An O atom (bonded to 1 In, 1 Ga and 1 Zn at 1.85 to 2.04 Å) in amorphous InGaZnO4 of low density (4.75 g/cm³) (defect-free, quenched sample 4) was studied in r²SCAN (remark: such values missed their lab check; a learned potential made the glass), where its ¹⁷O quadrupolar coupling constant C_Q equals 3.20 MHz and its η_Q equals 0.60.
Within LAK on r2SCAN geometries, an O atom (bonded to 1 In, 1 Ga and 1 Zn; to 2 In, 1 Ga and 1 Zn without the defect; 2.85 Å from the defect) at an O vacancy (charge +2; the missing O was bonded to 3 In; nearest metals In at 2.1 Å, In at 2.4 Å, In at 2.5 Å, Ga at 3.1 Å and Zn at 3.5 Å) in amorphous phase of In-Ga-Zn-O with 5:1:3 cation stoichiometry (remark: such values missed their lab check; a learned potential made the glass) is found to have a ¹⁷O quadrupolar coupling constant C_Q of 4.50 MHz.
Within LAK on r2SCAN geometries, an O atom (bonded to 4 Zn; 2.85 Å from the defect) at an O vacancy holding two H (charge 0; as two H on metals; the missing O was bonded to 2 Ga and 1 Zn; nearest metals Ga at 1.7 Å, Zn at 1.9 Å, Ga at 2.9 Å, Zn at 3.4 Å and Zn at 3.6 Å) in amorphous oxide of Ga and Zn in the atomic ratio 1:5 (remark: such values missed their lab check; a learned potential made the glass; includes a lasting rearrangement of the glass) is found to have a ¹⁷O quadrupolar coupling constant C_Q of 1.72 MHz.
An O atom (bonded to 3 In and 1 Zn at 1.99 to 2.41 Å) in amorphous In-Ga-Zn oxide (In:Ga:Zn = 1:1:4) (defect-free, quenched sample 1) was studied in HSE06 on r2SCAN geometries (remark: such values missed their lab check; a learned potential made the glass), where its ¹⁷O quadrupolar coupling constant C_Q equals -2.45 MHz.
An O atom (bonded to 3 In and 1 Ga; 3.36 Å from the defect) at interstitial H (charge -1; as a hydroxyl; nearest metals Ga at 2.3 Å, In at 2.4 Å, Ga at 2.6 Å, Zn at 2.6 Å and In at 2.6 Å) in amorphous phase of In-Ga-Zn-O with 1:2:1 cation stoichiometry was studied in LAK on r2SCAN geometries (remark: such values missed their lab check; a learned potential made the glass; metals trap two of the electrons, and in HSE06 such forms are almost never as stable as charge +1; includes a lasting rearrangement of the glass), where its ¹⁷O quadrupolar coupling constant C_Q equals -2.60 MHz.
An O atom (bonded to 1 In and 2 Ga; 3.80 Å from the defect) at interstitial H (charge +1; as a hydroxyl; nearest metals Zn at 2.4 Å, Zn at 2.6 Å, In at 2.7 Å, In at 2.7 Å and In at 2.8 Å) in amorphous phase of In-Ga-Zn-O with 2:2:1 cation stoichiometry was studied in HSE06 on r2SCAN geometries (remark: such values missed their lab check; a learned potential made the glass), where its ¹⁷O quadrupolar coupling constant C_Q equals 5.44 MHz.
Within HSE06 on r2SCAN geometries, an O atom (bonded to 2 In and 1 Ga; 3.25 Å from the defect) at an O vacancy holding one H (charge +1; as H on metal; the missing O was bonded to 3 In and 1 Zn; nearest metals Zn at 1.9 Å, In at 2.1 Å, In at 2.5 Å, In at 2.6 Å and Zn at 3.5 Å) in amorphous phase of In-Ga-Zn-O with 2:1:1 cation stoichiometry (remark: such values missed their lab check; a learned potential made the glass) is found to have a ¹⁷O quadrupolar coupling constant C_Q of 4.46 MHz.
An O atom (bonded to 3 In and 1 Zn; 3.62 Å from the defect) at an O vacancy (charge 0; the missing O was bonded to 1 In and 3 Zn; nearest metals Zn at 1.7 Å, Zn at 1.9 Å, In at 2.2 Å, Zn at 2.4 Å and Zn at 3.1 Å) in amorphous In-Zn oxide (In:Zn = 1:3) was studied in r²SCAN (remark: such values missed their lab check; a learned potential made the glass; it may ionize in a larger cell), where its ¹⁷O quadrupolar coupling constant C_Q equals 3.35 MHz and its η_Q equals 0.73.